Computed values

Al2GaScN4 in P-42m, tetragonal by WC => electron effective mass m* 0.31 mₑ
Li2PbSe3 in Imm2 by r²SCAN => electron effective mass m* 0.33 mₑ
K2ZnMgF6 in Fm-3m, cubic by GGA-PBEsol => electron effective mass m* 0.51 mₑ
MgHgS2 in Pmc21 by GLLB-SC => electron effective mass m* 0.23 mₑ
Zn2MgSe3 in P63mc, hexagonal by BLYP+SOC => electron effective mass m* 0.12 mₑ
Li2KPS4 in I-42m, tetragonal by AK13 => electron effective mass m* 1.01 mₑ
Ba2Ca4HfO8 in I4/mmm by GGA-PBEsol => electron effective mass m* 0.68 mₑ
Zn5Cd2MgSe8 in P3m1, trigonal by GGA-PBEsol => electron effective mass m* 0.09 mₑ
CoVSi in F-43m, cubic by GGA-PBEsol => electron effective mass m* 0.33 mₑ
Bi3Zn2Ca2Ba2As in Cm, monoclinic by r²SCAN => electron effective mass m* 0.11 mₑ
LaSb2O4Cl in P4/mmm, tetragonal by mBJ => electron effective mass m* 0.36 mₑ
Bi2AsPSe8 in P1, triclinic by rVV10 => electron effective mass m* 0.39 mₑ
Cu2TlKBrCl3 in P1, triclinic by r²SCAN => electron effective mass m* 5.40 mₑ
Al2GaIn3As6 in P3m1, trigonal by r²SCAN+D4 => electron effective mass m* 0.05 mₑ
Ga5BN6 in P3m1, trigonal by AM05 => electron effective mass m* 0.22 mₑ
TaBi2NaO6 in R3, rhombohedral by GGA-PBEsol => electron effective mass m* 0.87 mₑ
Al4PAsSb2 in Amm2, orthorhombic by r²SCAN+D4 => electron effective mass m* 0.23 mₑ
KSbSe2 in R-3m, rhombohedral by LDA => electron effective mass m* 0.16 mₑ
Au2Ba4AsP in P2/m, monoclinic by r²SCAN (remark: doubtful) => electron effective mass m* 0.32 mₑ
KRb3BeP2 in R3m by GGA-PBEsol => electron effective mass m* 0.29 mₑ
Ga2Al2As3Bi in Fmm2, orthorhombic by GGA-PBEsol (remark: doubtful: the gap is so narrow that the bands may be inverted) => electron effective mass m* 0.03 mₑ
SnCaSr2Se4 in P2/m, monoclinic by GGA-PBEsol (remark: doubtful) => electron effective mass m* 0.41 mₑ
At2I in C2 by LDA => electron effective mass m* 0.77 mₑ
TiMgBaSe4 in P4/nbm, tetragonal by GGA-PBEsol => electron effective mass m* 1.68 mₑ
Cs2LiAlCl6 in Fm-3m by r²SCAN => electron effective mass m* 0.54 mₑ
IrRbTe2 in P63/mmc, hexagonal by HSE06 => electron effective mass m* 0.25 mₑ
CuAgHgI4 in I-4 by r²SCAN => electron effective mass m* 0.27 mₑ
Ca2SbH in P4/nmm, tetragonal by TASK => electron effective mass m* 0.50 mₑ
ScHgOSe in C2/m, monoclinic by LDA => electron effective mass m* 1.06 mₑ
Li2BiSbTe4 in P2/m by r²SCAN+D3(BJ) => electron effective mass m* 0.20 mₑ
CsRbK2Cl4 in P2/m by r²SCAN => electron effective mass m* 0.44 mₑ
Al2B4AsP5 in Cm by MS-PBEl (remark: doubtful) => electron effective mass m* 0.37 mₑ